Computed values

| formula | symmetry | functional | result |
|---|---|---|---|
| NaScTi2O6 | No. 149 | PBE0 | V/N 13.9 A^3/atom |
| Ti3SnO8 | No. 71 | r2SCAN+rVV10 | V/N 10.8 A^3/atom |
| ordered Na1.5Li1.5As | No. 11 | r2SCAN meta-GGA | calculated electronic band gap 1.22 eV |
| HfMnFe4 | No. 216 | r2SCAN meta-GGA | compression modulus 136 GPa |